DFT results

| Formula | Space group | System | Method | Effective mass of electrons [m_0] |
|---|---|---|---|---|
| PbGeSSe | Pmn2<sub>1</sub>, No. 31 | +4.5% [001]/[100] shear strain | RPBE | 0.28 |